## Ru(0001), with a full layer of H in fcc hollows, surface Ru atom (bonded to 2 H and 9 Ru; level with the adsorbate-free surface's top heavy atom; one of 3 alike) beside reacted Ta(NtBu)(NEt2)3 (turned into C16H40N4Ta (with H from the slab, with no bond to the surface)), coverage 0.63 per nm²
r²SCAN ΔSCF on r²SCAN+rVV10 geometries results
remark: its lab check passed, but had no case like this; other products may be lower
Ru 3d5/2 core-level binding energy relative to EF (calibrated against one experimental peak): 279.71 eV
ΔEB(Ru 3d5/2) relative to the substrate line: -0.28 eV
initial-state contribution to the substrate-referenced ruthenium 3d5/2 binding-energy shift: -0.20 eV
final-state term of ΔEB(Ru 3d5/2) relative to the substrate peak: -0.08 eV